DFT results

Crystal & Space group & Case & Functional & Remark & Result \\
\hline
C14 YMg$_{2}$ & - & - & r2SCAN & - & calculated density 2.92 g/cc; decomposition energy (negative if stable) -6 meV atom⁻¹; cohesive energy (E$_{coh}$) 2.62 eV per atom; DOS at E$_{F}$ 0.90 per eV per atom \\
TlAg$_{7}$Al$_{8}$S$_{16}$ & P1, #1 & without spin polarization & r2SCAN & - & calculated density 4.04 g/cc; cohesive energy (E$_{coh}$) 3.95 eV per atom \\
Li$_{2}$Ni$_{4}$Si$_{4}$O$_{13}$ & P$\bar{1}$, #2 & - & r2SCAN+U & - & net magnetization 0.00 Bohr magnetons per atom \\
Gd2S3-type Y$_{2}$O$_{3}$ & - & O$_{i}$ & the study of a defect (r2SCAN, against HSE06's band edges) & - & energy of formation of the defect with the Fermi energy at the gap centre, in the growth limit that favours it 1.64 eV; energy to form the interstitial from its elemental reservoir at a mid-gap Fermi level 0.54 eV \\
AgAsS & Pnma, #62 & - & r2SCAN+rVV10 & - & calculated density 5.18 g/cc; decomposition energy (negative if stable) 30 meV atom⁻¹; cohesive energy (E$_{coh}$) 3.20 eV per atom \\
Sc$_{3}$VO$_{6}$ & Ia$\bar{3}$, #206 & ion: H, by: interstitial, directions: 3 & a learned potential (on structures that it relaxed and DFT didn't) & - & MLFF-predicted migration energy E$_{m}$ for 3D diffusion of H_i 0.932 eV \\
ThNbN$_{3}$ & Cmcm, #63 & - & r2SCAN & - & mean atomic volume 15.0 Å^3/atom \\
Li3Ag3Sn & P63/m & (11-20) surface & r2SCAN+rVV10 & - & γ$_{surf}$ 0.87 J m-2 \\
MnGe2Se4 & C2/m & - & r2SCAN+rVV10 & - & largest atom-resolved magnetic moment 4.42 μ_B; saturation magnetic polarisation J$_{s}$ 0.00 T; energy change from FM to the most stable non-FM ordering -8 meV per magnetic atom \\
Sc$_{4}$BSe$_{3}$ & R$\bar{3}$m, #166 & - & r2SCAN+rVV10 & - & mean atomic volume 19.0 Å^3/atom \\
HfTiN2 & R-3m & interstitial S & r2SCAN & with one N atom pushed out of its site, with the framework broken & single-atom sulfur binding energy in the host -6.00 eV \\
Zn$_{2}$SiS$_{4}$ & I$\bar{4}$2m, #121 & (100) slab & r2SCAN+rVV10 & - & γ$_{surf}$ 0.60 J m-2 \\
Co$_{2}$MnSe$_{4}$ & C2/m, #12 & - & r2SCAN+rVV10 & - & largest atom-resolved magnetic moment 4.03 μ_B; saturation magnetic polarisation J$_{s}$ 0.47 T; magnitude of the spin polarization at the Fermi level 100 %; energy change from FM to the most stable non-FM ordering 9 meV per magnetic atom \\
PbZrO$_{3}$ & R$\bar{3}$, #148 & - & r2SCAN+rVV10 & - & net magnetization 0.00 Bohr magnetons per atom \\
LaAgF$_{4}$ & P3, #143 & - & r2SCAN & - & modulus of rigidity (G) 23.7 GPa; Young's modulus 64.8 GPa \\
CaSnO3 & Pnma & (121) surface & r2SCAN & - & γ$_{surf}$ 1.45 J m-2 \\
alpha-GaGeTe & - & - & DD-r2SCANH with spin-orbit coupling & - & smallest vertical gap relative to the band gap E$_{g}$, both from DD-r2SCANH 0.00 eV \\
ilmenite-type ZnGeO$_{3}$ & - & - & HSE06 & - & electron complexity factor (HSE06) 1; smallest principal electron effective mass (HSE06) 0.27 m0; m$_{e}$* (HSE06, heaviest direction) 0.28 m0; assured electron Fermi-surface complexity factor N$_{v}$*K* at the HSE06 level 1; assured HSE06 electron DOS effective mass 0.27 m0; minimum vertical separation between the two lowest conduction bands near the CBM (HSE06, up to 5 eV) 3.80 eV \\
ZnAl & R-3m & (10-14) surface & r2SCAN & - & γ$_{surf}$ 0.72 J m-2 \\
TiSnO4 & Cmmm & - & an optimally tuned hybrid (PBE-based) & - & tuned short-range exact-exchange mixing parameter 24.0 %; quadratic spread of the Wannier function used to tune the functional 0.95 Å² \\
Y$_{2}$TiN$_{3}$ & I4/mmm, #139 & - & r2SCAN & - & formation enthalpy -1.77 eV per atom \\
Y$_{12}$Bi$_{3}$SbO$_{28}$ & C2/m, #12 & - & r2SCANh & - & theoretical VBM–CBM gap 3.05 eV \\
gamma-Bi$_{2}$Sn$_{2}$O$_{7}$ & - & (411) slab & r2SCAN & - & γ$_{surf}$ 1.40 J m-2 \\
Zr$_{2}$PdGa$_{3}$ & Cm, #8 & - & r2SCAN & - & bulk modulus K 132 GPa \\